Calculated properties

Q: What does rev-vdW-DF2 give for the reaction Al(CH3)3Cl* + TiCpCl2* → Ti(CH3)CpCl2* + Al(CH3)2Cl* on Al-terminated Al3Ti(110) (remark: this method missed its lab check; only an estimate, as no saddle converged)?
A: The activation barrier with respect to the separately adsorbed reactants is 1.55 eV.